First-principles data

ωB97M-V//ωB97X-D3(BJ) run on gas-phase dissociation Co(CO)(NO)(NMe3)⁺ → Co(NO)(NMe3)⁺ + CO (remark: not checked against measurements; spin-contaminated; a ground state's spin is unsure) finished: dissociation energy at 0 K = 0.76 eV
ωB97M-V//ωB97X-D3(BJ) run on the gas-phase dissociation LaCl3(CO)⁺ → LaCl2(CO) + Cl⁺ (remark: not checked against measurements) finished: dissociation energy at 0 K = 7.97 eV
ωB97M-V//ωB97X-D3(BJ) run on gas-phase dissociation YCl2(NHtBu)⁺ (rearranged) → YCl(NHtBu)⁺ (rearranged) + Cl (remark: not checked against measurements) finished: dissociation energy at 0 K = 2.92 eV
ωB97M-V//ωB97X-D3(BJ) run on gas-phase dissociation NbF5(NCMe)⁻ (in loosely held pieces) → NbF4(NCMe) + F⁻, NCMe: acetonitrile (remark: not checked against measurements; the ion may have a lower form) finished: dissociation energy at 0 K = 3.52 eV
ωB97M-V//ωB97X-D3(BJ) run on the gas-phase dissociation Cr(CO)5(PH3)⁺ → Cr(CO)4(PH3) + CO⁺ (remark: not checked against measurements; far from the other functionals; the double hybrid and the other functionals disagree) finished: dissociation energy at 0 K = 8.63 eV
ωB97M-V//ωB97X-D3(BJ) run on the gas-phase dissociation LaCl2(NEt2)⁺ → LaCl2 + NEt2⁺ (rearranged) (remark: not checked against measurements) finished: dissociation energy at 0 K = 1.51 eV
ωB97M-V//ωB97X-D3(BJ) run on gas-phase dissociation RuH(hfac)(CO)2⁺ → RuH(hfac)(CO) + CO⁺, hfac: hexafluoroacetylacetonato (remark: not checked against measurements) finished: dissociation energy at 0 K = 7.44 eV
ωB97M-V//ωB97X-D3(BJ) run on gas-phase dissociation MnCp(CO)(NCMe)⁻ (rearranged) → Mn(CO)(NCMe)⁻ + Cp, NCMe: acetonitrile (remark: not checked against measurements; a ground state's spin is unsure; the ion may have a lower form; spin-contaminated) finished: dissociation energy at 0 K = 3.24 eV
ωB97M-V//ωB97X-D3(BJ) run on gas-phase dissociation Co(NH2)(cod)⁺ → Co(NH2) + cod⁺, cod: 1,5-cyclooctadiene (remark: not checked against measurements; spin-contaminated) finished: dissociation energy at 0 K = 4.47 eV
ωB97M-V//ωB97X-D3(BJ) run on gas-phase dissociation SbMe2(NEtMe)⁺ → SbMe2 + NEtMe⁺ (rearranged) (remark: not checked against measurements) finished: dissociation energy at 0 K = 0.21 eV
ωB97M-V//ωB97X-D3(BJ) run on Ru(PF₃)₄⁺ + PF₃ dissociation channel of isolated Ru(PF₃)₅⁺ (remark: not checked against measurements) finished: dissociation energy at 0 K = 1.46 eV
ωB97M-V//ωB97X-D3(BJ) run on the gas-phase dissociation Ru(CO)(tBu-dad)⁻ → Ru(tBu-dad)⁻ + CO, tBu-dad: 1,4-di-tert-butyl-1,4-diazabutadiene (remark: not checked against measurements; far from the other functionals) finished: dissociation energy at 0 K = 2.46 eV